Q: What does r2SCAN+rVV10 give for the etch step I(g) → I (on its neighbour Ge), with the surface's Ge-Ge (the named bond) parted, and Ge-H formed (the first reaction of I• near the Ge-Ge dimer bond of (*Ge)2(*GeH)GeI) on dimer-reconstructed Ge(100)-(2×1) surface with each dimer atom capped by one H (lateral cell area of 1.28 nm²)?
A: The interatomic Ge-I distance in the activated complex (bond made by the reaction) is 2.93 Å and the minimum possible magnitude of the TS imaginary frequency is 37 cm^-1.